First-principles data

We ran r²SCAN+rVV10 on the reaction Hf(MeCp)2Me2 → C14H19Hf* + H* (by C-H scission; Hf(MeCp)2Me2 = dimethylbis(methylcyclopentadienyl)hafnium) at a full inhibitor layer of butanethiol (bound by BuSH → C4H9S* + ½ H2; 5.7 per nm²) on clean Ru(0001) surface (1.57 nm² supercell) (remark: not checked against measurements; from a constrained structure, not a true saddle) and found that its E_TS relative to the separated reactants is 5.33 eV, its E_TS − E_IS, with the adsorbed state as initial state (IS) is 5.93 eV and its change in transition-state energy on inhibition, inhibited minus uninhibited, most favourable site on each surface is 8.05 eV.

When the reaction O-H* + Hf(NMe2)4 → O-Hf(NMe2)3* + HNMe2 (Hf(NMe2)4 = tetrakis(dimethylamido)hafnium) at a full inhibitor layer of octylphosphonic acid (bound by OctPO3H2 + OH* → PC8H17O3* + H* + H2O; 5.0 per nm²), less one molecule per cell, on amorphous HfO₂ film surface with an areal OH density of 6.7/nm² (1.19 nm² supercell) is calculated with rev-vdW-DF2//r²SCAN+rVV10 (remark: not checked against measurements; from a constrained structure, not a true saddle; one patch of a glass that a learned potential made; the reference layer relaxed to a lower form), the E_TS relative to the separated reactants is 5.20 eV, the E_TS − E_IS, with the adsorbed state as initial state (IS) is 5.87 eV and the change in transition-state energy on inhibition, inhibited minus uninhibited, most favourable site on each surface is 6.87 eV.

When H2O adsorbed on a full inhibitor layer of butanoic acid (bound by nPrCOOH + OH* → C4H7O2* + H2O; 3.4 per nm²) on amorphous SiO₂ film surface with an areal OH density of 4.1/nm² (1.45 nm² supercell) is calculated with ωB97M-V//r²SCAN+rVV10 (remark: r2SCAN+rVV10 missed its lab check on layers' densities and losses; one patch of a glass that a learned potential made; the slab has a lower form), the adsorption energy for molecular (undissociated) adsorption, negative if favourable is -0.51 eV.

We ran r²SCAN+rVV10 on the reaction AlH3(NMe3) → AlH3* + NMe3* (AlH3(NMe3) = trihydrido(trimethylamine)aluminium) at a full inhibitor layer of aniline (bound by aniline → C6H6N* + ½ H2; 4.5 per nm²) on bare (100) face of TiN (1.78 nm² supercell) (remark: not checked against measurements; a higher saddle may lie on the way; from a constrained structure, not a true saddle; its electronic state is in doubt; the inhibitors move aside, over an unknown barrier) and found that its E_TS − E_IS, with the adsorbed state as initial state (IS) is 2.36 eV.

We ran optB88-vdW//r²SCAN+rVV10 on the reaction [C4H7O2]* + Ru(tmm)(CO)3 → [C4H7O2]Ru(tmm)(CO)2* + CO (Ru(tmm)(CO)3 = tricarbonyl(trimethylenemethane)ruthenium) at a full inhibitor layer of butanoic acid (bound by nPrCOOH → C4H7O2* + ½ H2; 6.1 per nm²), less one molecule per cell, on clean Cu(111) surface (1.48 nm² supercell) (remark: not checked against measurements; an unconfirmed saddle) and found that its E_TS relative to the separated reactants is 1.80 eV and its E_TS − E_IS, with the adsorbed state as initial state (IS) is 2.34 eV.

When AlCl3 adsorbed on a full inhibitor layer of butanethiol (bound by BuSH → C4H9S* + ½ H2; 6.1 per nm²) on clean W(110) surface (1.48 nm² supercell) is calculated with transition-state theory on optB88-vdW//r²SCAN+rVV10 (remark: not checked against measurements; with estimated vibrations), the E_a(molecular desorption, 250 °C) in the Arrhenius rate law is 0.37 eV, the log10 of the molecular desorption rate constant in s⁻¹ at 150 °C is 11.6, the log10 of the molecular desorption rate constant in s⁻¹ at 250 °C is 12.5 and the log10 of the molecular desorption rate constant in s⁻¹ at 350 °C is 13.0.